Computed values

| Compound | Symmetry | Functional | Result |
|---|---|---|---|
| P-4m2 InGaP2(112) [zincblende (110)] on P42/mnm ZnF2(100) | - | r²SCAN+rVV10 | work per unit area to separate the interface into two free surfaces 0.889 J/m2; shortest nearest-neighbor distance across the interface 1.90 Å; potential step due to the interface dipole -1.06 eV |
| YBiHf2O8 | P-1 | GGA-PBEsol | bulk modulus B 124 GPa |